{"formula": "cluster of 6 Mn atoms on a MoSe2 monolayer", "case": "lowest heaped or upright form", "xc": "r²SCAN+rVV10", "remark": "its magnetic state differs between methods", "r_min(Mn-Mn) within the cluster [angstrom]": 2.63, "d_min to surface Se [angstrom]": 2.52, "cluster charge by Bader (QTAIM) partitioning [e]": 1.79, "total Hirshfeld spin moment of the cluster [Bohr magnetons]": 8.2, "cluster–support adhesion energy, E_adh (gas-phase cluster fixed in the adsorbed geometry as reference, positive for binding) [eV]": 3.36}
{"formula": "Mn5/Mo(110)", "case": "lowest heaped or upright form", "xc": "r²SCAN+rVV10", "r_min(Mn-Mn) within the cluster [angstrom]": 2.57, "d_min to surface Mo [angstrom]": 2.54, "cluster charge by Bader (QTAIM) partitioning [e]": 0.60, "total Hirshfeld spin moment of the cluster [Bohr magnetons]": 12.0, "cluster–support adhesion energy, E_adh (gas-phase cluster fixed in the adsorbed geometry as reference, positive for binding) [eV]": 11.17}
{"formula": "a 4-atom Mn cluster on bare MgO(100)", "case": "lowest flat-lying form", "xc": "r²SCAN+rVV10", "r_min(Mn-Mn) within the cluster [angstrom]": 2.60, "d_min to surface O [angstrom]": 2.12, "cluster charge by Bader (QTAIM) partitioning [e]": -0.06, "total Hirshfeld spin moment of the cluster [Bohr magnetons]": 0.0, "cluster–support adhesion energy, E_adh (gas-phase cluster fixed in the adsorbed geometry as reference, positive for binding) [eV]": 3.64}